r2SCAN predicts that ZrTi<sub>6</sub>Sb<sub>6</sub>(10-11) (space group P6/mmm) (film 12.9 angstroms in thickness) has an average DOS within approximately ±0.2 eV of the Fermi level of 0.642 states/eV per atom.
r2SCAN predicts that Sr<sub>2</sub>La<sub>4</sub>Sn<sub>3</sub>O<sub>2</sub>(101) (space group I4/mmm) (film 9.7 angstroms in thickness) has an IP of 2.49 eV.
r2SCAN gives the Fe<sub>Co</sub> defect in CoSn<sub>2</sub> (space group I4/mcm) (1 out of 8) an average DOS within approximately ±0.4 eV of the Fermi level of 0.553 states/eV per atom.
LDA predicts that BaGa<sub>2</sub>Si<sub>2</sub>(110) (space group Cmcm) (film 11.9 angstroms in thickness) (remark: doubtful: it includes the strain energy of another functional's geometry) has a specific surface energy of 0.97 J/m2.